Simulation summary

| crystal | symmetry | case | functional | result |
|---|---|---|---|---|
| MgCo4Ga3 | R-3m | (11-20) surface, 10.1 Å film | DFT-LDA | DOS within ~0.2 eV of E_F 0.916 states/eV per atom |
| calcium tungsten oxide (CaWO4) | C2/c | Sb at the W position, 1 out of 4 | HSE06 hybrid DFT | calculated largest energy gap near the Fermi level 4.705 eV; calculated ε(lowest unoccupied) − ε(highest occupied) 0.097 eV; cell spin magnetic moment 1 μ_B; maximum site-projected spin moment 0.294 μ_B |